1. ZrRuSi2 (P4/mmm): PET-OMat-S (machine-learned potential) enthalpy of formation -0.39 eV/atom
2. rhombohedral Na3Li2F5 (R-3m): PBE (remark: doubtful: it includes the strain energy of another functional's geometry) enthalpy of formation -2.89 eV/atom
3. trigonal Hf4S3SeTe4 (P3m1): PBE (remark: doubtful: it includes the strain energy of another functional's geometry) enthalpy of formation -1.27 eV/atom
4. orthorhombic Hf2ZrNbO8 (Pmm2): PBEsol enthalpy of formation -3.28 eV/atom
5. orthorhombic Au3Cl2Br (Immm): SCAN (remark: doubtful: it includes the strain energy of another functional's geometry) enthalpy of formation 0.19 eV/atom
6. orthorhombic NaLaTi2O6 (sodium lanthanum titanate) (Amm2): LDA (remark: doubtful: it includes the strain energy of another functional's geometry) enthalpy of formation -3.40 eV/atom
7. monoclinic HfMo2N3 (C2/m), C2/m-type order, 50% pairs of dissimilar atoms: PBE enthalpy of formation -0.78 eV/atom
8. monoclinic HfWV2Si4 (Pm): LAK (remark: doubtful: it includes the strain energy of another functional's geometry) enthalpy of formation -0.31 eV/atom